Calculated properties

HN(CH3)2* → N(CH3)2* + H* on Mo(110) | harmonic transition-state theory on rev-vdW-DF2 (remark: this method missed its lab check on barriers) | log10 of the forward rate constant in s⁻¹ at 200 °C 6.0 | log10 of the forward rate constant in s⁻¹ at 300 °C 7.2 | log10 of the forward rate constant in s⁻¹ at 400 °C 8.0 | log10 kb (s⁻¹ per site, unit coverages) at 300 °C -0.5 | log10 of the probability of reaction per surface impingement from the gas at 300 °C 0.0